Computed values

transition-state theory with Eckart tunneling on PBE0-D3(BJ)//ωB97X-D3(BJ) gives the gas-phase oxidative addition Mo(EtCp)2 + CH3CH2I → Mo(C2H5)(EtCp)2I (remark: the same calculation in ωB97M-V missed its lab check on rates; needs a change of spin, so may be far slower; may be far slower at low pressure; a path in another spin may be far faster; backside and radical paths weren't searched) a log10 of the rate constant in cm³ molecule⁻¹ s⁻¹ (100 °C, singlet path, high-pressure limit) of -24.0, a log10 of the rate constant in cm³ molecule⁻¹ s⁻¹ (200 °C, singlet path, high-pressure limit) of -22.5, a log10 of the rate constant in cm³ molecule⁻¹ s⁻¹ (300 °C, singlet path, high-pressure limit) of -21.6 and a log10 of the rate constant in cm³ molecule⁻¹ s⁻¹ (400 °C, singlet path, high-pressure limit) of -20.8.